DFT results

r2SCAN+SOC run on Ba₂MgZn₃Si₄ (P4̄m2), Ga_Zn (4-fold site), substituted fraction x = 1/12 (remark: doubtful: it includes the strain energy of another functional's geometry) finished: substitution energy = -0.23 eV
DFT (PBEsol) run on NbVMo₂B₄ (Amm2), Al_B (site 1 of 3), substituted fraction x = 1/12 finished: substitution energy = 3.09 eV
HSE06 hybrid DFT run on Sr₂OsO₆ (P3̄), Y_Sr, substituted fraction x = 1/6 (remark: doubtful: it includes the strain energy of another functional's geometry) finished: substitution energy = -2.00 eV
r2SCAN+D3(BJ)-ATM+SOC run on CdInSbTe (R3m), Si substituting for Sb, 1 in 7 (remark: doubtful: it includes the strain energy of another functional's geometry) finished: substitution energy = 1.37 eV
DFT-LDA run on MgZr₂Ir₃ (P4/mmm), Ru_Ir (next to 6 Ir, 4 Mg and 4 Zr), substituted fraction x = 1/12 (remark: doubtful: it includes the strain energy of another functional's geometry) finished: substitution energy = 0.43 eV
DFT (PBEsol) run on Y₂Cu₄SnGe₃ (C222), Pt_Cu (site 3 of 3), substituted fraction x = 1/12 finished: substitution energy = -1.03 eV
r2SCAN+SOC run on hexagonal WC (P-6m2), Pb substituting for W, 1 in 18 finished: substitution energy = 8.12 eV
TM run on CdHgTe2 (P3m1), Au substituting for Hg (site 2 of 2), 1 in 8 (remark: doubtful: it includes the strain energy of another functional's geometry) finished: substitution energy = 0.76 eV